DFT results

| crystal | space group | functional | calculated bandgap [eV] | experiment |
|---|---|---|---|---|
| thallium bismuth disulfide (TlBiS2) | P63/mmc, #194 | r²SCAN | 0.82 | TlBiS2 (R-3m): band gap = 0.4 eV |
| Cu3TaTeSe3 | R3m, #160 | HSEsol | 2.17 | - |
| SrCu2GeS4 | P3121 | HSE06 | 2.39 | SrCu2GeS4 (trigonal): band gap = 2.8 eV |
| NaMgAl2SbTe3 | Cm, #8 | HSE06 | 2.15 | - |
| Li3In3SiTe4Se4 | P2 | HSE06 | 2.66 | - |
| Pt8Zn | P-3m1 | r²SCAN | 0.00 | - |
| MgAl2Si10O24 | P1, #1 | HSE06 | 6.26 | - |
| Ge11MoTe8Se4 | P3m1, #156 | HSE06 | 0.00 | - |
| Gd25Rh53 | P-3m1, #164 | r²SCAN | 0.00 | - |
| stannite CuZn2InSe4 | - | HSE06 | 1.44 | - |
| Ca5Pt3 | I4/mcm, #140 | r²SCAN | 0.00 | - |
| Mo3Ir3Pt | P63/m, #176 | r²SCAN+rVV10 | 0.00 | - |